DFT results

1. Si2GeSn in Pmm2, neutral Sn-on-Si antisite (site 2 of 4), 32-atom cell: DFT-r2SCAN density of states within about 0.4 eV of the Fermi level 0.075 states/eV per atom
2. nickeline (nickel arsenide) in P6$_{3}$/mmc, neutral As antisite on the Ni site (As$_{\mathrm{Ni}}$), periodic cell with 32 atoms: DFT (LDA) density of states within about 0.4 eV of the Fermi level 0.547 states/eV per atom
3. AuCu$_{3}$Zn$_{4}$ in P4/mmm, Sn dopant on a Zn site (Sn$_{\mathrm{Zn}}$), substituted fraction x = 1/16: DFT-HSE06 (remark: doubtful: it relaxed to a cell whose proportions differ from the given one's by over 8%) density of states within about 0.4 eV of the Fermi level 0.204 states/eV per atom
4. PdCu$_{5}$ in Cmmm: r2SCAN+SOC density of states within about 0.4 eV of the Fermi level 0.301 states/eV per atom
5. Ca$_{2}$Cu$_{3}$Ge in P6$_{3}$/mmc, neutral Ge-site vacancy (V$_{\mathrm{Ge}}$), periodic cell with 36 atoms: DFT-HSE06 density of states within about 0.4 eV of the Fermi level 0.338 states/eV per atom
6. beta-zirconium monosilicide, Sn dopant on a Si site (Sn$_{\mathrm{Si}}$), substituted fraction x = 1/12: optB88-vdW density of states within about 0.4 eV of the Fermi level 0.367 states/eV per atom
7. La$_{3}$Au$_{3}$Zn$_{8}$ in P$\bar{1}$, neutral Zn antisite on the La site (Zn$_{\mathrm{La}}$) (17-fold site), periodic cell with 28 atoms: DFT-HSE06 density of states within about 0.4 eV of the Fermi level 0.392 states/eV per atom
8. Pt$_{5}$S$_{4}$Se$_{5}$Te in P3m1, neutral Pt-site vacancy (V$_{\mathrm{Pt}}$) (site 2 of 5), periodic cell with 45 atoms: HSE06+D3(BJ) density of states within about 0.4 eV of the Fermi level 0.216 states/eV per atom
9. PdIn in P6/mmm, Mg dopant on an In site (Mg$_{\mathrm{In}}$) (site 2 of 2), substituted fraction x = 1/18: HSE12s density of states within about 0.4 eV of the Fermi level 0.353 states/eV per atom
10. Nb$_{12}$Al$_{13}$Co in P2/m, widely separated impurity pair: DFT-PBEsol density of states within about 0.4 eV of the Fermi level 0.595 states/eV per atom
11. Heusler NbCo2Al in Fm-3m, W substituting for Nb, 1 in 8: DFT-r2SCAN density of states within about 0.4 eV of the Fermi level 0.205 states/eV per atom, spin polarisation near the Fermi level 93.25 %, net spin moment of the cell 17 μB, largest spin moment on one atom 1.232 μB
12. NbCoCu in Amm2: DFT-r2SCAN density of states within about 0.4 eV of the Fermi level 0.917 states/eV per atom, spin polarisation near the Fermi level -13.21 %, largest spin moment on one atom 1.768 μB
13. WMoSi4C6 in P3m1: DFT-HSE06 density of states within about 0.4 eV of the Fermi level 0.213 states/eV per atom
14. Heusler FeCo$_{2}$Ge in Fm$\bar{3}$m, Pb dopant on a Ge site (Pb$_{\mathrm{Ge}}$), 25% Pb doping: OFR2 density of states within about 0.4 eV of the Fermi level 0.766 states/eV per atom, spin polarisation near the Fermi level -53.52 %, net spin moment of the cell 23.2 μB, largest spin moment on one atom 2.982 μB
15. hexagonal pentatitanium trisilicide, Re dopant on a Si site (Re$_{\mathrm{Si}}$), substituted fraction x = 1/12: r2SCAN+D3(BJ)-ATM density of states within about 0.4 eV of the Fermi level 0.712 states/eV per atom
16. ZrTi$_{3}$Pt$_{4}$Si$_{4}$ in Pm, Mg dopant on a Ti site (Mg$_{\mathrm{Ti}}$) (site 1 of 3), substituted fraction x = 1/6: DFT-HSE06 density of states within about 0.4 eV of the Fermi level 0.300 states/eV per atom
17. ErAl$_{3}$C$_{3}$ in P6$_{3}$/mmc: DFT-PBEsol density of states within about 0.4 eV of the Fermi level 0.632 states/eV per atom, spin polarisation near the Fermi level -89.53 %, largest spin moment on one atom 2.752 μB
18. Hf2TiTe6, sheet: BLYP (remark: doubtful) density of states within about 0.4 eV of the Fermi level 0.348 states/eV per atom
19. Pt$_{2}$PdGe in Fmmm, Si dopant on a Ge site (Si$_{\mathrm{Ge}}$), substituted fraction x = 1/8: DFT-HSE06 density of states within about 0.4 eV of the Fermi level 0.212 states/eV per atom
20. Zr$_{3}$VTe$_{8}$ in R$\bar{3}$m, As dopant on a Te site (As$_{\mathrm{Te}}$) (next to 1 V and 2 Zr), substituted fraction x = 1/16: r2SCAN+D3(BJ) density of states within about 0.4 eV of the Fermi level 0.387 states/eV per atom, spin polarisation near the Fermi level 35.23 %, net spin moment of the cell 2.487 μB, largest spin moment on one atom 1.860 μB
21. Zr$_{4}$InC$_{2}$S in P$\bar{6}$m2, neutral Zr-site vacancy (V$_{\mathrm{Zr}}$) (site 1 of 2), periodic cell with 32 atoms: MGGAC density of states within about 0.4 eV of the Fermi level 0.301 states/eV per atom
22. Hf$_{5}$ZrTi$_{2}$N$_{4}$ in P1, neutral Ti-site vacancy (V$_{\mathrm{Ti}}$), periodic cell with 36 atoms: DFT-HSE06 density of states within about 0.4 eV of the Fermi level 0.371 states/eV per atom
23. LaAu2Ge2 in I4/mmm, Cd substituting for Au, 1 in 10: DFT-PBEsol density of states within about 0.4 eV of the Fermi level 0.279 states/eV per atom
24. BaPbTa$_{2}$O$_{6}$ in Cmmm, N dopant on an O site (N$_{\mathrm{O}}$) (6-fold site), substituted fraction x = 1/18: vdW-DF-C09 density of states within about 0.4 eV of the Fermi level 0.297 states/eV per atom
25. Hf$_{2}$Ti$_{6}$C$_{5}$ in Cm, neutral Ti-site vacancy (V$_{\mathrm{Ti}}$) (site 3 of 4), periodic cell with 26 atoms: r2SCAN+SOC density of states within about 0.4 eV of the Fermi level 0.539 states/eV per atom
26. D019 WCo$_{3}$ in P6$_{3}$/mmc, Zn dopant on a W site (Zn$_{\mathrm{W}}$), 25% Zn doping: TM density of states within about 0.4 eV of the Fermi level 0.973 states/eV per atom, spin polarisation near the Fermi level -32.55 %, net spin moment of the cell 7.674 μB, largest spin moment on one atom 0.930 μB
27. ThFe$_{2}$Ge$_{2}$ in I4/mmm, neutral Th-site vacancy (V$_{\mathrm{Th}}$), periodic cell with 25 atoms: DFT-PBEsol density of states within about 0.4 eV of the Fermi level 0.958 states/eV per atom
28. Zr$_{3}$AlCN in P$\bar{3}$m1, Sn dopant on a Zr site (Sn$_{\mathrm{Zr}}$) (next to 3 C), substituted fraction x = 1/18: HSEsol density of states within about 0.4 eV of the Fermi level 0.308 states/eV per atom
29. V$_{2}$Mn$_{4}$GeSi in P4/mmm: DFT-PBEsol density of states within about 0.4 eV of the Fermi level 0.743 states/eV per atom, spin polarisation near the Fermi level -37.86 %, largest spin moment on one atom 0.574 μB
30. La$_{3}$Rh$_{9}$B$_{2}$Ge in P$\bar{3}$m1, neutral Rh-site vacancy (V$_{\mathrm{Rh}}$) (14-fold site), periodic cell with 30 atoms: DFT-PBEsol density of states within about 0.4 eV of the Fermi level 0.482 states/eV per atom
31. BaZnGa in Pnma, neutral Ga vacancy, 24-atom cell: DFT-HSE06 density of states within about 0.4 eV of the Fermi level 0.486 states/eV per atom
32. NbW$_{3}$S$_{3}$Se$_{5}$ in Pm, P dopant on a S site (P$_{\mathrm{S}}$) (site 2 of 3), substituted fraction x = 1/6: r2SCAN+SOC density of states within about 0.4 eV of the Fermi level 0.340 states/eV per atom